rVV10 predicts that a sheet of TaFeTe2 [P3m1] (1 layer) has an average DOS within approximately ±0.2 eV of the Fermi level of 0.462 states/eV per atom, a near-EF spin polarization of -64.26 % and a largest single-site spin moment (m_max) of 1.081 Bohr magnetons.

r2SCAN-L predicts that a (110)-cut slab of Mg4ZnGa (~12 Å thick, outermost Ga replaced by Al) has an average DOS within approximately ±0.2 eV of the Fermi level of 0.463 states/eV per atom.

DFT-HSE06 predicts that the (001) face of tetragonal YGe [No. 141] (16.0 Å thick layer) has an average DOS within approximately ±0.2 eV of the Fermi level of 0.560 states/eV per atom.

DFT-r2SCAN gives the (110) surface of MoNiB2 [P21/m] (11.6 Å film) an average DOS within approximately ±0.2 eV of the Fermi level of 0.412 states/eV per atom.

DFT-PBEsol gives the (110) face of tetragonal RhCu4Al5 [No. 83] (9.3 Å thick layer) an average DOS within approximately ±0.2 eV of the Fermi level of 0.339 states/eV per atom.

DFT-HSE06 gives the (11-20) surface of Pd2Ni2AgIn5 [P3m1] (6.6 Å film) (remark: doubtful) an average DOS within approximately ±0.2 eV of the Fermi level of 0.396 states/eV per atom.

DFT-HSE06 predicts that the (0001) face of rhombohedral Ca2Pd6Si [No. 166] (20.2 Å thick layer) has an average DOS within approximately ±0.2 eV of the Fermi level of 0.266 states/eV per atom.

HSE03 gives a sheet of HfZr2STe5 [Cm] (1 layer) an average DOS within approximately ±0.2 eV of the Fermi level of 0.175 states/eV per atom.

DFT-HSE06 gives a (100)-cut slab of Ba3Pd7In2 (ca. 14 Å thick, in the ordered crystal's own setting, outermost In sites occupied by Mg) (remark: doubtful: a label or description may not fit the structure that was computed) an average DOS within approximately ±0.2 eV of the Fermi level of 0.317 states/eV per atom.

rMS-RPBEl gives Zr8Si [I4/mmm] an average DOS within approximately ±0.2 eV of the Fermi level of 0.980 states/eV per atom.

DFT-PBEsol predicts that the (010) face of monoclinic Ti4Mo3 [No. 8] (6.3 Å thick layer) has an average DOS within approximately ±0.2 eV of the Fermi level of 1.522 states/eV per atom.

HISS+SOC predicts that a (110) film of TaNiGa (about 12 Å thick, with Al for the outermost Ga) has an average DOS within approximately ±0.2 eV of the Fermi level of 0.376 states/eV per atom.